First-principles data

- aqueous [Mn(C2H5O7P2)(OH)(H2O)3]⁻, octahedral, quintet, ligand bound by 2 phosphoryl O, protonated at alcohol O and phosphoryl O; ligand, in any protonation state: 1-hydroxyethane-1,1-diphosphonate: B3LYP-D4/C-PCM with no outer waters shortest Mn–O bond length to the ligand's phosphoryl O atoms 1.900 Å, d_max(Mn–O_phosphoryl) 1.982 Å, bond distance between manganese and the hydroxyl oxygen 1.834 Å, shortest Mn–OH2 bond length 2.110 Å, maximum Mn–O(water) bond length 2.259 Å